Calculated properties

formula; symmetry; method; theoretical minimum direct band gap [eV]
C22H24S2; P-1; GW (G₀W₀@r2SCAN); 4.633
MgZn4SeTe4; R3m; LDA; 0.730